DFT results

We ran GGA-PBEsol on Se6 Sn2 Ti1 in No. 12 and found that its calculated Eg is 0.00 eV.